First-principles data

formula, symmetry, theory, atomic volume [Å³ per atom]
ScZr2Cu3Al3, Amm2, PBEsol+SOC, 16.2